Simulation summary

Within PBEsol, the (100) surface of PtAl3 in Pnma (3.4 Å film) is found to have a surface energy of 1.3 J/m².
Within r2SCAN+SOC, the (110) TiW$_3$ surface in No. 225 (film 6.7 angstroms in thickness) (remark: doubtful: it includes the strain energy of another functional's geometry) is found to have a surface energy of 3.1 J/m².
Within PBEsol, the (10-10) surface of Ca3ZnAl3Ge2 in P-62m (6.0 Å film) is found to have a surface energy of 1.1 J/m².
Within PBEsol+D3(BJ), the (110) surface of CdGeN2 in I-42d (3.5 Å film) (remark: doubtful: it includes the strain energy of another functional's geometry) is found to have a surface energy of 1.8 J/m².